DFT results

Crystal  Space group  System  Method  Remark  Result
La2CoPtGe4  Amm2  -  HSE06 hybrid DFT  -  DOS near EF (about ±0.2 eV) 0.367 states/eV per atom
Ti2Ir6B  P4/mmm  neutral Ir-on-Ti antisite, 36-atom cell, from the pure elements  GAM  doubtful: it includes the strain energy of another functional's geometry  ΔEf 4.3 eV
Ge₃SiC  C2/m, #12  neutral carbon-on-silicon antisite defect, supercell size: 30 atoms  r2SCAN+SOC  -  DOS near EF (about ±0.4 eV) 0.060 states/eV per atom
TiNbNi₂Zn₂  P3̄m1, #164  -  DFT (PBEsol)  -  DOS near EF (about ±0.2 eV) 0.427 states/eV per atom; G_Hill 77.17 GPa; Hill-averaged Young's modulus 201.4 GPa; second-order elastic constant C11 305.4 GPa; second-order elastic constant C12 128.2 GPa; second-order elastic constant C13 91.32 GPa
Ag2CuTaTe4  P-42m  -  DFT (PBEsol)  -  static dielectric constant ε0 9
Fe₅Co₃B₄  Cm, #8  substitutional manganese on the iron site (site 4 of 5), 1/15 substitution  r2SCAN meta-GGA  -  DOS near EF (about ±0.4 eV) 0.531 states/eV per atom; spin polarization around the Fermi energy -50.21 %; total spin magnetic moment of the cell 47.73 μB; maximum spin magnetic moment on a single atom 2.745 μB
Zr₄Co₇Ge₆  Im3̄m, #229  substitutional calcium on the zirconium site, 1/8 substitution  HSE06 hybrid DFT  -  ΔE_sub 0.9 eV
Hf₂VPt  P4/mmm, #123  (110)-oriented surface, 4.6-Å-thick slab  r2SCAN meta-GGA  -  work function 4.0 eV
Sc2SiGeO7  Imma  -  r2SCAN meta-GGA  -  average bond length from Ge to its 6 closest atoms 1.874 Å
Tl₃In₂I₅  C2/m, #12  (100)-oriented surface, 14.0-Å-thick slab  MS-B86bl  doubtful: it includes the strain energy of another functional's geometry  γ_surf 0.1 J m⁻²
Na₂AuSn₃  P6₃/mmc, #194  neutral missing sodium atom (16-fold site), 24-atom supercell, elemental reference states  r2SCAN+SOC  doubtful: it includes the strain energy of another functional's geometry  ΔEf 1.2 eV
CaZnO₂  Pnma, #62  substitutional silver on the calcium site, 1/8 substitution  DFT (PBEsol)  -  total spin magnetic moment of the cell 1 μB; maximum spin magnetic moment on a single atom 0.329 μB
Sr₂Pd  -  slab cut parallel to the (001) plane, thickness ≈ 10 Å, Ca substituted for the outermost Sr  PBEsol+SOC  -  DOS near EF (about ±0.2 eV) 0.657 states/eV per atom
hafnium disilicide  C2/c, #15  substitutional rhodium on the silicon site (next to 4 Hf and 4 Si), 1/20 substitution  r2SCAN meta-GGA  -  cell length a 3.674 Å; unit cell dimension b 14.50 Å; c-axis length 3.648 Å; average bond length at the dopant site (8 nearest neighbors) 2.675 Å; volume change per atom 0.053 %
CdHgZn₂S₄  Pm, #6  substitutional copper on the cadmium site, 1/4 substitution  DFT (PBEsol)  doubtful  ΔE_sub 1.1 eV
PtPd5  C2/m  (010) surface, 4.1 Å film  HSE06 hybrid DFT  -  calculated bandgap 0.0 eV